First-principles data

r2SCAN meta-GGA run on GaN, Fe at the Ga position paired with Mg at the Ga position, charge 0, Cs symmetry, local vibrational mode: the 2nd highest of 3, in a phonon gap finished: kinetic energy distribution (KED) fraction for the Mg atom in the defect = 0.41, mode kinetic energy fraction on the larger contributor of 2 nearby Ga atoms = 0.09, modal KE fraction (nearby Ga, lower value of 2) = 0.09, fraction of the mode's kinetic energy on an N atom 2.02 Å from the defect's Mg (larger fraction of 2 such atoms) = 0.04, kinetic energy distribution (KED) fraction for the more weakly contributing of 2 N atoms located 2.02 Å from the defect Mg = 0.04, angle between the c axis and the displacement of the defect Mg atom = 89 degrees